Computed values

Calculations on Eu2O2Se [P-3m1] with HSE06 hybrid DFT yield a maximum site-projected spin moment of 5.971 μB. With N12, we obtain for monoclinic Sr$_2$Sb$_2$O$_5$ [No. 12] a VRH shear modulus G of 18.62 GPa, an E$_{Hill}$ of 48.50 GPa, a Poisson's ratio ν$_H$ in the Hill approximation of 0.302, a longitudinal acoustic velocity (polycrystalline average) of 3.564 km s⁻¹ and a polycrystalline shear wave velocity of 1.897 km s⁻¹. Calculations on tetragonal WPt$_2$ [No. 139] with rev-vdW-DF2 (remark: doubtful: the average over energy may be far from the value at the Fermi level itself, and can even change the other way) yield an electronic density of states near the Fermi level (within about 0.2 eV) of 0.562 states/eV per atom. With optB86b-vdW, we obtain for triclinic In$_6$Te$_3$Se$_2$S [No. 1] (remark: doubtful: it includes the strain energy of another functional's geometry) a mixing energy relative to In$_2$TeSe and In$_2$TeS in the Cm structure of -0.172 meV atom⁻¹. Calculations on tetragonal HfGaAl$_2$ [No. 123] with GGA-PBEsol (remark: without LO-TO splitting) yield a highest optical phonon frequency at Γ of 312 1/cm. With HSE06 hybrid DFT, we obtain for rhombohedral BaCa$_2$Ta$_2$O$_8$ [No. 160] (remark: doubtful: it includes the strain energy of another functional's geometry) a formation enthalpy of -3.0 eV/atom. With MN12-SX, we obtain for YPdP [P63/mmc] (on the lattice of LaPdP) a calculated bandgap of 0.0 eV. Calculations on tetragonal K$_2$HgSiSe$_4$ [No. 121] (-1.2% uniaxial strain along [001]) with GGA-PBEsol yield a static dielectric constant of 11. With r2SCAN meta-GGA, we obtain for tetragonal NbRhPtPd [No. 119] (on the lattice of NbRhPtCu) a mean distance to the closest neighbouring atom of 2.714 Å and a mean distance d$_{avg}$ of the 12 nearest atoms from the Pd site of 2.737 Å. With r2SCAN meta-GGA, we obtain for ZnHg3S3Te [Pmn21] a mass density of 7.016 g/cm^3, a mean distance to the closest neighbouring atom of 2.465 Å, a cell length a of 8.328 Å, a lattice constant b of 7.359 Å, a c-axis lattice parameter of 6.881 Å and a mean distance d$_{avg}$ of the 4 nearest atoms from the Zn site of 2.421 Å. With r2SCAN meta-GGA, we obtain for monoclinic TiCu$_2$Al$_3$ [No. 6] an average volume per atom of 14 A^3/atom. With GGA-PBEsol, we obtain for rhombohedral Ag$_2$InSnSb$_2$ [No. 160] (-2.25% uniaxial strain along [0001]) (remark: without LO-TO splitting) a highest optical phonon frequency at Γ of 142 1/cm.